(100)-oriented Pd₂GdSi surface (Pnma, no. 62), 7.3 Å slab; hybrid DFT (HSE06); calculated bandgap energy: 0.0 eV
Ir₈V (I4/mmm, no. 139); HSEsol; calculated bandgap energy: 0.0 eV